DFT results

Compound  Symmetry  Case  Method  Remark  Result
FeNiB  Pnma  -  DFT (r2SCAN)  -  density of states within about 0.4 eV of the Fermi level 0.408 states/eV per atom; spin polarisation near the Fermi level -47.62 %; largest spin moment on one atom 2.704 μB
Pd7Au6Sn3  P4/mmm  neutral C interstitial, 32-atom cell  DFT-LDA  -  density of states within about 0.4 eV of the Fermi level 0.363 states/eV per atom
YIrGe(110) surface  Pnma  5.4 Å film  optB88-vdW  doubtful: it includes the strain energy of another functional's geometry  surface energy 1.92 J/m²
Mg2PdNi  P4/mmm  Co substitutional on Ni, 12.5% Co  DFT (PBEsol)  -  density of states within about 0.4 eV of the Fermi level 0.414 states/eV per atom
HfTiNbSi6  Cm  neutral Si vacancy (next to 4 Hf, 4 Si and 1 Ti), 36-atom cell, from the pure elements  hybrid DFT (HSE06)  doubtful: it includes the strain energy of another functional's geometry  formation energy 1.78 eV
Bi3AsSe2  C2/c  -  DFT (r2SCAN)  -  formation energy -0.11 eV per atom
Hf2Si  I4/mcm  Ru substitutional on Hf, 1 in 16  DFT (r2SCAN)  -  density of states within about 0.4 eV of the Fermi level 0.472 states/eV per atom
LiTaRuSi  F-43m  -  r2SCAN+SOC  -  volume 13.6 Å³ per atom
HgZnS2  Pmc21  -  r2SCAN+D3(BJ)-ATM  -  volume 22.3 Å³ per atom
Pt8Al21  I4_1/a  -  DFT (PBEsol)  -  density of states within about 0.4 eV of the Fermi level 0.211 states/eV per atom
LaZnPO(100) surface  P4/nmm  10.0 Å film  hybrid DFT (HSE06)  -  surface energy 0.95 J/m²
Cu2GaAlO4  Imm2  Hg substitutional on Cu (site 2 of 3), 1 in 8  MACE-MPA-0 (machine-learned potential)  -  substitution energy 1.33 eV